DFT results

[DFT (r2SCAN)] Cu12 Li18 P13 (space group R3), wavelength: 633, thickness: 10: absolute reflectance anisotropy between polarizations at 633 nm = 1 points, CIELAB a* − b* = 50
[DFT (r2SCAN)] Hf10 Li2 Mg5 N16 (space group R-3m), wavelength: 633, thickness: 10: absolute reflectance anisotropy between polarizations at 633 nm = 48 points
[DFT-PBEsol] CaY2Te3 (space group Immm), wavelength: 633, thickness: 200: absolute reflectance anisotropy between polarizations at 633 nm = 2 points